According to r2SCAN, PdSi2Ti (Pmc2_1, no. 26) has a near-Fermi-level density of states (DOS, window half-width ≈ 0.4 eV) of 0.426 states/eV per atom.
At the PBEsol+D3(BJ) level, AlCs2H6Na (Fm-3m, no. 225) shows a mean atomic volume of 14 A^3/atom.
At the PET-OMat-S+D3(BJ) (machine-learned potential) level, a neutral sulfur vacancy (site 2 of 6) in CdS6Zn5 (P3m1, no. 156) (48-atom supercell, referenced to the pure elements) shows an energy of formation of 3.9 eV.
According to PBE, the alpha-AlLiO2(11-20) surface (R-3m, no. 166) (slab thickness = 5.6 Å) has an ionization energy of 6.0 eV.
According to HSE06, a two-dimensional crystal of Bi3I3Pt4Tl2 (Cm, no. 8) (1L) has a calculated E_gap of 1.8 eV.
At the PBE level, HfO4Ti (P2_1, no. 4) shows a unit-cell parameter a of 5.006 Å, a lattice parameter b of 5.061 Å and a length of lattice vector c of 5.189 Å.
At the AM05 level, C3Ge2Si5 (Cm, no. 8) (remark: doubtful: it includes the strain energy of another functional's geometry) shows an E_form of 0.2 eV atom⁻¹.
At the PBEsol level, SnTe3Zn (R3m, no. 160) shows a unit-cell parameter a of 4.179 Å, a length of lattice vector c of 26.86 Å, a D_calc of 6.950 g/cc, an average nearest-neighbor distance of 2.853 Å and a minimum atomic pair distance r_min of 2.695 Å.